DFT results

a-SiO2 with a surface OH coverage of 4.1 per nm², reaction AlHMe2 → AlC2H6* + H* (AlHMe2 = hydridodimethylaluminium) at a full inhibitor layer of (dimethylamino)trimethylsilane (bound by SiMe3(NMe2) + H* → SiC3H9* + C2H7N; 2.8 per nm²), 1.45 nm² supercell / r2SCAN+rVV10 (remark: one patch of a glass that a learned potential made; the slab has a lower form) / reacting H-Si distance at the transition state: 1.50 Å / reacting O-Si distance at the transition state: 1.75 Å / reacting Al-O distance at the transition state: 2.38 Å / reacting Al-H distance at the transition state: 2.22 Å